Within DFT (LDA), InLiO (110) (space group #123) (8.3 Å thick film) is found to have a vacuum work function of 4.33 eV. Within DFT-HSE06, ordered Mg0.5Zn0.5Se (10-10) (space group #186) (7.2 Å thick film) is found to have a calculated min. direct gap of 2.621 eV.